r2SCAN predicts that triclinic Pd₂In in P1̄ has a near-Fermi-level density of states (DOS, window half-width ≈ 0.4 eV) of 0.309 states/eV per atom.
r2SCAN predicts that tetragonal MgTl₂SiSe₄ in I4̄2m has a cell volume per atom of 27.0 A^3/atom.
PBEsol predicts that trigonal CuYSe₂ in P3m1 (remark: without LO-TO splitting) has a top zone-centre optical mode of 251 cm-1.
PBEsol predicts that trigonal RbCu₃Se₂ in P3̄m1 has a heat of formation of -0.37 eV/atom.